r²SCAN-D4//ωB97X-D3(BJ) predicts that the gas-phase dissociative electron attachment e⁻ + InMe2(SH) → InMe(SH) + CH3⁻ (remark: not checked against measurements) has a thermochemical threshold energy at 0 K of 2.52 eV. DFT (r2SCAN) gives SnO2 (P42/mnm) with H on 1.56% of the O sites (8.6×10²⁰ cm⁻³) (periodic array of neutral dopants, at the undoped r2SCAN lattice, no spin-orbit coupling) (remark: the same calculation in HSE06 missed its lab check) a calculated change in the band gap on doping (between the host-like band edges) of 0.195 eV. DFT (r2SCAN) gives an ordered substitutional alloy with S occupying 1/8 of the N sites in AlN (P6₃mc, hexagonal) (wurtzite, charge-neutral Al₈N₇S supercell, space group P3m1, uniaxial tension along [0001], other stress components relaxed) (remark: run without spin, though a magnetic state lies lower at the highest stress) a transverse strain (along [2-1-10], at 12.5% tensile strain) of -1.4 %, a transverse strain (along [2-1-10], at 13.1% tensile strain) of -1.4 % and a transverse strain (along [2-1-10], at 15% tensile strain) of -1.1 %. r²SCAN with a full core hole predicts that an O atom (neighbours In at 2.06 Å (which has 5 O), In at 2.13 Å (6 O), In at 2.15 Å (5 O); 2.97 Å from the defect) at an O vacancy (charge +2; the missing O was bonded to 1 In and 2 Ga; nearest metals In at 2.1 Å, Ga at 2.6 Å, Ga at 2.7 Å, Zn at 3.2 Å and In at 3.3 Å) in amorphous multicomponent oxide with In, Ga and Zn cations in a mole ratio of 2:1:1 (broadening width 1 eV, energies corrected to reproduce the experimental peak in ZnO) (remark: not checked against measurements; a learned potential made the glass) has a peak cross-section of the O K-edge absorption (1st of 3 peaks) of 0.90 Mb, a peak cross-section of the O K-edge absorption (2nd of 3 peaks) of 0.94 Mb and a peak cross-section of the O K-edge absorption (3rd of 3 peaks) of 0.41 Mb. DFT (PBEsol) predicts that the band of the Si-C stretch of CH3 bonded to Si (mixed with the wag of SiH2 bonded to C and Si; one mode per cell) at the reacting site before the step SiH2CH3* → SiH* + CH4(g) (at two bonded surface atoms (Si-SiH2CH3 and Si-H)) on Si(110) slab with H atoms on the remaining surface sites (simulation cell of 1.3 nm²) has a harmonic wavenumber of 688 cm-1. transition-state theory on rev-vdW-DF2//r²SCAN+rVV10 predicts that the reaction O-H* + Ru(tmm)(CO)3 → O-Ru(CO)3(tmm·H)* (Ru(tmm)(CO)3 = tricarbonyl(trimethylenemethane)ruthenium) at a full inhibitor layer of acetylacetone (enol) (bound by Hacac + OH* → C5H7O2* + H2O; 2.8 per nm²) on (0001) surface of wurtzite CoO bearing 5.7 bridging OH groups per square nanometre, representing cobalt native oxide (surface cell area 1.40 nm², p = 10 Pa) (remark: not checked against measurements; from a constrained structure, not a true saddle; other bonds change too; this method nearly closes the oxide's gap; with estimated vibrations) has a Arrhenius activation energy of the reaction from the adsorbed state (250 °C) of 2.55 eV, a log10 of the rate constant of the reaction from the adsorbed state in s⁻¹ (250 °C) of -11.6, a log10 of the reverse rate constant in s⁻¹ (250 °C) of -5.7 and a log10 of the reaction probability per collision (250 °C) of -25.3. DFT (r2SCAN) predicts that a manganese substitutional on gallium (Mn_Ga) in zinc-blende GaAs (spin magnetic moments of 4 and 5 μB in charge states 0 and -1, respectively) (remark: depends on the cell's size; such values missed their lab check) has a relaxation energy (charge 0, from the geometry of charge -1) of 0.04 eV, a Huang Rhys factor (charge 0, from the geometry of charge -1) of 2.4, an effective phonon energy (charge 0, along the 0/-1 configuration coordinate) of 14 meV, a relaxation energy (charge -1, from the geometry of charge 0) of 0.05 eV, a Huang Rhys factor (charge -1, from the geometry of charge 0) of 2.6 and an effective phonon energy (charge -1, along the 0/-1 configuration coordinate) of 15 meV. optB88-vdW//rev-vdW-DF2 gives the reaction AlH(N(CH3)3)* → Al(N(CH3)3)* + H* on Al-terminated θ-CuAl2(001) (remark: this method puts whole depositions too far uphill) a reaction energy (each species adsorbed separately) of 0.13 eV. HSE06-D3//r²SCAN+rVV10 gives CF₃ adsorbed on OH-terminated amorphous SiO₂ (4.1 OH nm⁻²) (adsorbed as the whole molecule, 0.69 per square nanometre) (remark: the same calculation in r2SCAN+rVV10 missed its lab check; one small patch, and a learned potential made the glass; the surface is metastable, as it has a lower form; at best metastable, as a reacted form is lower in r2SCAN+rVV10) an adsorption energy (negative if bound) of -0.28 eV. DFT (r2SCAN) predicts that ScCo2Si2 (I4/mmm) (remark: not checked against measurements) has a share of the Fermi surface area (open sheets) of 65 % and a share of the Fermi surface area (closed hole pockets) of 35 %. hybrid DFT (HSE06) predicts that h-BN (monolayer, free-standing), defect: Si_B (remark: such sites, shapes and spins missed their lab check) has a net spin moment (charge -1) of 0.0 μB, a distance from the Si atom to its nearest neighbour, N (charge -1) of 1.81 Å and a Bader charge of the Si atom (charge -1) of 1.66 e. transition-state theory on r²SCAN+rVV10 predicts that the reaction Si-O + H2 → Si-H + H-O of one molecule with one Si-O bond in amorphous-phase HfSiO₄ (reaction at Si in 4-fold O coordination, cleaving a representative 1.65 Å bond to O that is linked to 1 Si and 2 Hf at 95° and 127° to the cleaved bond) (remark: not checked against measurements; a learned potential made the glass; other bonds change too; may be several orders of magnitude too high; the search is unsure in glasses with a metal; a higher saddle may lie on the way; no tunnelling or back reaction) has a log10 of the rate constant in s⁻¹ (once the molecule is beside the bond, 25 °C) of -34.2 and a log10 of the rate per bond in s⁻¹ (in equilibrium with the gas at 1 bar, 25 °C) of -38.6.